Task: estimate the r2SCAN meta-GGA result for a film with its surfaces parallel to the (112̄0) planes of La₂CaP (about 8 Å thick, orientation given in the ordered crystal's axes, with magnesium in place of the outermost calcium).
Answer: theoretical bandgap 0.00 eV

Task: estimate the HISS result for CsGdSe2 (R-3m).
Answer: theoretical bandgap 2.75 eV

Task: estimate the rVV10 result for HfSnSe₃ (P2₁/m) (remark: doubtful: the gap is so narrow that the bands may be crossed or inverted).
Answer: theoretical bandgap 0.03 eV

Task: estimate the HISS+SOC result for Rh₈W₃V (C2/m).
Answer: theoretical bandgap 0.00 eV

Q: What does HSE03 give for the (100) surface plane of Al₇Mg₂Ca₃ (C2/m) (thickness t = 13.8 Å)?
A: The theoretical bandgap is 0.00 eV.

Task: estimate the HISS result for the (010) surface plane of Ga₄CoIrSc₂ (Amm2) (thickness t = 4.1 Å).
Answer: theoretical bandgap 0.00 eV

Q: What does HSE06 hybrid DFT give for a film with its surfaces parallel to the (110) planes of AgNbZr₂ (thickness: approx. 7 Å)?
A: The theoretical bandgap is 0.00 eV.

Q: What does HISS give for Ga₂Al₂Ti₂CdLi (Fmm2)?
A: The theoretical bandgap is 0.00 eV.

Q: What does r2SCAN meta-GGA give for the (11-20) surface of MgO (P63mc) (4.9 Å film)?
A: The theoretical bandgap is 3.28 eV.
Measurements on bulk MgO (magnesia, Fm-3m) find a band gap of 7.8 eV.

Task: estimate the HSEsol result for the (110) surface plane of GaAgMgCa (F4̄3m) (thickness t = 7.3 Å).
Answer: theoretical bandgap 0.00 eV

Q: What does HSE06 hybrid DFT give for the (010) surface plane of Sn₂VBaF₈ (P1̄) (thickness t = 11.0 Å)?
A: The theoretical bandgap is 2.20 eV.

Task: estimate the HSE06 hybrid DFT result for the (101̄0) surface plane of TiWC₂ (P31m) (thickness t = 5.9 Å).
Answer: theoretical bandgap 0.00 eV

Task: estimate the HSE06 hybrid DFT result for InMoCr₄V₆ (Immm).
Answer: theoretical bandgap 0.00 eV

Task: estimate the HSE06+D3(BJ) result for GaInSe₃ (Cmc2₁).
Answer: theoretical bandgap 1.78 eV

Q: What does DFT (PBEsol) give for La4Ag6CuNi (Fmm2)?
A: The theoretical bandgap is 0.00 eV.

Task: estimate the DFT (PBEsol) result for the (100) surface plane of InSc₂Y₃N₆ (C2/m) (thickness t = 5.0 Å).
Answer: theoretical bandgap 0.00 eV